{"formula": "α-cristobalite SiO2(101) surface with a coverage of 4.9 Cl/nm²", "case": "etch step (*O)2SiCl2 + HCl(g) + H2O(g) → (*O)SiCl3 + *OH + H2O(g) (HCl breaking the Si-O back bond, with H2O as the proton's relay; once the site has reacted with 1 HCl), 1.63 nm² cell", "xc": "HSE06-D3(BJ)//r2SCAN+rVV10 with a ωB97M-V cluster correction", "remark": "not checked against measurements; a better way to the gas may need less", "desorption energy of the gas-phase product [eV]": 0.51}